Calculated properties

formula & space group & theory & net moment [μB/atom] \\
\hline
EuNi2As2 (europium nickel arsenide) & I4/mmm & r2SCAN & 0.00 \\